When ordered CaBr1.5Cl0.5 [P-3m1, #164] is calculated with r2SCAN+rVV10 shifted to the HSE06 gap, the n_∞ is 1.73, the ε_inf is 3.01, the refractive index at a wavelength of 589 nm is 1.76, the zero-frequency electronic birefringence Δn(0) is 0.032, the double refraction for 589 nm light is 0.034 and the constringence is 39.
When Sc6SiBi2 [P-62m] is calculated with DFT (r2SCAN), the intraband plasma frequency is 1.55 eV, the Fermi-surface rms average of v_F is 1.69 ×10⁵ m/s, the resistivity–mean free path product (ρλ) is 41.0 ×10⁻¹⁶ Ω m², the lowest plasma frequency ω_p is 1.54 eV, the highest plasma frequency ω_p in any direction is 1.57 eV and the product of bulk resistivity and mean free path (ρ_0λ) along the optimal axis is 37.2 ×10⁻¹⁶ Ω m².
When UPu4O10 [I4/m] is calculated with hybrid DFT (HSE06), the calculated energy gap is 0.66 eV.
When Cs3MgH5 [I4/mcm] is calculated with DFT (r2SCAN), the Pugh's ratio B/G is 1.44, the longitudinal sound velocity is 2.71 km/s, the speed of sound (transverse waves) is 1.63 km/s, the mean sound velocity v_m is 1.80 km/s, the Debye temperature is 185 K and the minimal lattice thermal conductivity (k_min) is 0.39 W/(m K).